First-principles data

Li₂CuRe₃O₁₂ [P1̄] by r²SCAN => mass density 2.30 g/cm3, signed distance to the hull of all other phases (positive above) 33 meV/atom, cohesive energy E_c 5.32 eV/atom
LuTlPo₂ [P6₃/mmc] by r2SCAN+rVV10 => mass density 9.37 g/cm3, signed distance to the hull of all other phases (positive above) 7 meV/atom, cohesive energy E_c 3.83 eV/atom